First-principles data

Na2LiF4 (#227)
functional: r2SCAN
lattice constant a: 8.884 Å

(100) NiNb2 surface (#140), 6.2 Å film
functional: HSEsol
remark: doubtful: it includes the strain energy of another functional's geometry
surface energy: 2.9 J/m2

PbLa2I2 (#166)
functional: rVV10
elastic constant C33: 31.26 GPa
elastic constant C44: 11.47 GPa
Poisson's ratio (Hill average): 0.282

V2ZrTe6 (#12), freestanding sheet, 1 layer
functional: r2SCAN
remark: doubtful: it includes the strain energy of another functional's geometry
energy of formation: -0.6 eV/atom

Ni3HfGe2 (#194), neutral hafnium vacancy (V_Hf), 36-atom cell
functional: PBEsol
density of states within about 0.4 eV of the Fermi level: 0.595 states/eV per atom

Na2K3I5 (#71)
functional: HSE06
theoretical smallest direct gap: 4.665 eV

NbTiZrSb (#139)
functional: r2SCAN
energy of formation: -0.4 eV/atom

MgScCu2Ga2 (P-3m1), (11-20) surface, 10.6 Å film
functional: r2SCAN
mean distance to the nearest neighbour: 2.567 Å
distance between the film's outermost nuclei: 8.626 Å
shortest distance between two atoms: 2.439 Å